Calculated properties

We ran r²SCAN on an O atom (bonded to 3 In; 3.87 Å from the defect) at an O vacancy (charge 0; the missing O was bonded to 2 Ga and 3 Zn; nearest metals Zn at 1.7 Å, Ga at 1.7 Å, Ga at 2.3 Å, Zn at 2.4 Å and Zn at 2.5 Å) in low-density non-crystalline InGaZnO₄ (mass density 5.53 g/cm³) (remark: such values missed their lab check; a learned potential made the glass) and found that its quadrupole coupling C_Q of ¹⁷O is 5.11 MHz and its field-gradient asymmetry η is 0.84.